PBEsol+SOC gives a neutral Sc vacancy (site 2 of 3) in Sc5AlN6 (Cmmm) (24-atom cell) (remark: doubtful: the moment doesn't fit the electron count, so bands are partly filled on this k-mesh) a cell spin magnetic moment of 0.657 Bohr magnetons, a largest on-site spin moment of 0.121 Bohr magnetons and a maximum absolute site-resolved orbital moment m_orb of 0.000 Bohr magnetons. r2SCAN predicts that the neutral fluorine interstitial (F_i) in monoclinic Cs3KAu2P2 (No. 6) (calculated in a cell of 32 atoms) has a maximum host-atom displacement of 0.969 Å. HSE06 gives cubic double perovskite Sr2AlNbO6 a calculated width of the largest electronic gap close to EF of 4.516 eV and a calculated ε(lowest unoccupied) − ε(highest occupied) of 4.516 eV. r2SCAN gives TaCu2Al (P4/mmm) a near-Fermi-level density of states (DOS, window half-width ≈ 0.2 eV) of 0.440 states/eV per atom and a mean Fermi velocity ⟨vF⟩ of 6.486 10⁵ m/s.